{"compound": "(101)-oriented alpha-cristobalite SiO2 with 4.9 Q3 Si-OH surface sites per nm²", "system": "band of the symmetric Si-Cl stretch of Cl bonded to Si (mixed with the skeletal bend at Si bonded to C, two Cl and O; one mode per cell) at the reacting site after the step O-H* + Si(nPr)Cl3 → O-Si(nPr)Cl2* + HCl, cell covering 1.6 square nanometres", "method": "DFT (PBEsol)", "remark": "not checked against measurements; the product may have lower forms; less sure, as it couples to atoms that were held; rough, from few k-points", "infrared intensity (per cell, summed over both in-plane directions) [km/mol]": 100}